Simulation summary

- CsCl-type cesium bromide [Pm-3m, cubic]: BLYP highest Γ-point phonon frequency including LO-TO splitting 92.3 1/cm, νLO(Γ) 92.3 1/cm; vs experimental value: zone-centre LO phonon 112 cm⁻¹ (infrared reflectivity oscillator fit)